DFT results

According to r2SCAN meta-GGA, scandium hafnium sulfide (ScHf3S6) (space group No. 12) has a formation energy of -1.9 eV per atom.
At the r2SCAN+rVV10 level, Y4RhTe3 (space group P2/c) shows a minimum Y–Rh interatomic distance of 2.73 Å and a minimum Y–Te interatomic distance of 3.03 Å.